YB in R-3m, Cl substituting for B, 1 in 14 by HISS → electronic DOS in a window of about ±0.4 eV centered on the Fermi energy 0.422 states/eV per atom